{"formula": "In2PAs", "sg": "R3m, no. 160", "case": "As_{In} (q = 0) defect (next to 1 As and 3 P), 28-atom supercell, elemental reference states", "xc": "MACE-MPA-0 (machine-learned potential)", "defect formation enthalpy ΔHf [eV]": 1.54}
{"formula": "YScN2", "case": "(110) film, about 10 Å thick ({100} on the underlying cubic axes), with Ga for the outermost Y", "xc": "HSE06", "theoretical bandgap energy [eV]": 0.93}